First-principles data

formula & symmetry & case & theory & remark & electron band mass [m_0] \\
\hline
orthorhombic CsLuCdSe$_{3}$ & Cmcm, no. 63 & - & optB88-vdW & - & 0.22 \\
trigonal SrCa$_{2}$N$_{2}$ & P$\bar{3}$m1, no. 164 & - & LAK & - & 0.28 \\
triclinic C$_{16}$H$_{16}$N$_{2}$S$_{4}$ & P$\bar{1}$, no. 2 & - & rVV10 & doubtful & 4.74 \\
ScInO3 & P2/m & - & r²SCAN & - & 0.56 \\
Sc2MnTiO6 & R3 & - & DFT-LDA & - & 2.18 \\
orthorhombic Zn$_{6}$SSe$_{2}$Te$_{3}$ & Amm2, no. 38 & - & GGA-PBEsol & - & 0.10 \\
triclinic CsGeTaS$_{5}$ & P$\bar{1}$, no. 2 & ε$_{biax}$ = +3.6% in the (001) plane, all other strains zero & r²SCAN & doubtful & 0.60 \\
cubic Mg$_{6}$SnO$_{8}$ & Fm$\bar{3}$m, no. 225 & -1.5% (001) biaxial strain & HSE & - & 0.36 \\
triclinic CuZn$_{2}$P$_{2}$O$_{8}$ & P$\bar{1}$, no. 2 & - & GGA-PBEsol & doubtful & 3.48 \\
Rb3SbO4 & Imm2 & - & PBEsol+D3 & - & 0.44 \\
CdHgS2 & Pna21 & -0.75% biaxial strain in the (001) plane & GGA-PBEsol & doubtful: the gap is so narrow that the bands may be inverted & 0.04 \\
cubic K$_{2}$SnCl$_{6}$ & - & - & DFT-LDA & - & 0.42 \\
monoclinic BaAsTe$_{2}$F & C2/m, no. 12 & - & r2SCAN+D3(BJ) & doubtful: the gap is so narrow that the bands may be inverted & 0.08 \\
H4CuO2Cl2 & Pmna & at 2.5 GPa & r2SCAN+D3(BJ) & doubtful & 2.30 \\
triclinic N & P$\bar{1}$, no. 2 & uniaxial strain ε = +0.75% along [010] & HSE06+D3(BJ) & - & 1.21 \\
hexagonal CsCuSe & P6$_{3}$/mmc, no. 194 & - & r²SCAN & - & 0.14 \\
rhombohedral TlCu$_{2}$BiCl$_{6}$ & R$\bar{3}$, no. 148 & - & GGA-PBEsol & doubtful & 0.51 \\
RhC6N6H3 & P-31m & on the lattice of CoC6N6H3 & GGA-PBEsol & - & 1.46 \\
monoclinic C$_{2}$H$_{9}$N$_{4}$O$_{4}$Bi & Cc, no. 9 & - & rVV10 & - & 2.18 \\
rhombohedral Hf$_{2}$Ge$_{2}$TiO$_{10}$ & R3m, no. 160 & - & r²SCAN & doubtful & 3.86 \\
ZnBe2S3 & Cc & - & r²SCAN & - & 0.39 \\
rhombohedral Li$_{7}$TaO$_{6}$ & R3, no. 146 & -0.5% (10$\bar{1}$0) biaxial strain & HSE & doubtful & 2.41 \\
C6N6Se3 & P21 & at 2 GPa & r2SCAN+D3(BJ) & - & 1.67 \\
LiCdInSe3 & Cm & - & GGA-PBEsol & - & 0.14 \\